Calculated properties

Formula; Symmetry; Method; Result
Li2USnCl8; P-1; r²SCAN+U; "main component V_zz of the EFG tensor at Li 0.068 ×10²¹ V/m²; η of the EFG at Li 0.24; Li quadrupolar coupling magnitude 0.066 MHz; highest-frequency Li NQR line 0.033 MHz; main component V_zz of the EFG tensor at Sn -9.38 ×10²¹ V/m²; η of the EFG at Sn 0.55"
ZnSnGe2O6; C2/c; r2SCAN; "main component V_zz of the EFG tensor at Zn 10.6 ×10²¹ V/m²; η of the EFG at Zn 0.64; Zn quadrupolar coupling magnitude 31.4 MHz; highest-frequency Zn NQR line 8.81 MHz; main component V_zz of the EFG tensor at Sn -22.4 ×10²¹ V/m²; η of the EFG at Sn 0.45"
CaMg14FeO16; Pmmm; r²SCAN+U; "main component V_zz of the EFG tensor at Ca -3.84 ×10²¹ V/m²; η of the EFG at Ca 0.03; Ca quadrupolar coupling magnitude 3.79 MHz; highest-frequency Ca NQR line 0.811 MHz; main component V_zz of the EFG tensor at Fe 13.7 ×10²¹ V/m²; η of the EFG at Fe 0.24"
V2Ru5Rh; I4/mmm; r2SCAN; "main component V_zz of the EFG tensor at V 0.94 ×10²¹ V/m²; η of the EFG at V 0.43; V quadrupolar coupling magnitude 1.18 MHz; highest-frequency V NQR line 0.249 MHz; main component V_zz of the EFG tensor at Rh -1.88 ×10²¹ V/m²; η of the EFG at Rh 0.00"
BaCa2Si2; P21/m; r2SCAN; "main component V_zz of the EFG tensor at Ba 6.27 ×10²¹ V/m²; η of the EFG at Ba 0.07; Ba quadrupolar coupling magnitude 35.8 MHz; highest-frequency Ba NQR line 17.9 MHz"
CsNdO2; P63/mmc; r2SCAN; "main component V_zz of the EFG tensor at Cs -21.5 ×10²¹ V/m²; η of the EFG at Cs 0.00; Cs quadrupolar coupling magnitude 1.78 MHz; highest-frequency Cs NQR line 0.382 MHz; main component V_zz of the EFG tensor at O 0.48 ×10²¹ V/m²; η of the EFG at O 0.00"
CaLaCuSi3; Fmmm; r2SCAN; "main component V_zz of the EFG tensor at Ca -0.95 ×10²¹ V/m²; η of the EFG at Ca 0.20; Ca quadrupolar coupling magnitude 0.937 MHz; highest-frequency Ca NQR line 0.200 MHz; main component V_zz of the EFG tensor at La 1.86 ×10²¹ V/m²; η of the EFG at La 0.73"
Hf2VAl3; P63/mmc; r2SCAN; "main component V_zz of the EFG tensor at Hf 6.82 ×10²¹ V/m²; η of the EFG at Hf 0.00; Hf quadrupolar coupling magnitude 556 MHz; highest-frequency Hf NQR line 119 MHz; main component V_zz of the EFG tensor at V 2.24 ×10²¹ V/m²; η of the EFG at V 0.00"
MgTi2W; P4/mmm; r2SCAN; "main component V_zz of the EFG tensor at Mg -0.53 ×10²¹ V/m²; η of the EFG at Mg 0.00; Mg quadrupolar coupling magnitude 2.55 MHz; highest-frequency Mg NQR line 0.765 MHz; main component V_zz of the EFG tensor at Ti 2.42 ×10²¹ V/m²; η of the EFG at Ti 0.00"
La2Zn2In; Cmmm; r2SCAN; "main component V_zz of the EFG tensor at La 9.32 ×10²¹ V/m²; η of the EFG at La 0.01; La quadrupolar coupling magnitude 46.4 MHz; highest-frequency La NQR line 9.94 MHz; main component V_zz of the EFG tensor at Zn 4.55 ×10²¹ V/m²; η of the EFG at Zn 0.69"
CsRb2HgF5; I4/mcm; r2SCAN; "main component V_zz of the EFG tensor at Cs -7.33 ×10²¹ V/m²; η of the EFG at Cs 0.00; Cs quadrupolar coupling magnitude 0.608 MHz; highest-frequency Cs NQR line 0.130 MHz; main component V_zz of the EFG tensor at Rb -5.52 ×10²¹ V/m²; η of the EFG at Rb 0.11"
Fe8Si; I4/mmm; r2SCAN; "main component V_zz of the EFG tensor at Si 0.82 ×10²¹ V/m²; η of the EFG at Si 0.00"
Fr2Rh3O4; Fmmm; r2SCAN; "main component V_zz of the EFG tensor at Fr 14.7 ×10²¹ V/m²; η of the EFG at Fr 0.25; main component V_zz of the EFG tensor at O -2.13 ×10²¹ V/m²; η of the EFG at O 0.03; O quadrupolar coupling magnitude 1.32 MHz; highest-frequency O NQR line 0.396 MHz"
KLiCd3O4; Cm; r2SCAN; "main component V_zz of the EFG tensor at K 2.73 ×10²¹ V/m²; η of the EFG at K 0.24; K quadrupolar coupling magnitude 3.99 MHz; highest-frequency K NQR line 2.01 MHz; main component V_zz of the EFG tensor at Li -0.115 ×10²¹ V/m²; η of the EFG at Li 0.73"
Ba2Cu2FeO6; C2/m; r²SCAN+U; "main component V_zz of the EFG tensor at Ba 4.57 ×10²¹ V/m²; η of the EFG at Ba 0.66; Ba quadrupolar coupling magnitude 26.1 MHz; highest-frequency Ba NQR line 14.0 MHz; main component V_zz of the EFG tensor at Cu 3.92 ×10²¹ V/m²; η of the EFG at Cu 0.97"
LaAuIn; Pnma; r2SCAN; "main component V_zz of the EFG tensor at La 2.83 ×10²¹ V/m²; η of the EFG at La 0.56; La quadrupolar coupling magnitude 14.1 MHz; highest-frequency La NQR line 2.92 MHz; main component V_zz of the EFG tensor at In 9.43 ×10²¹ V/m²; η of the EFG at In 0.11"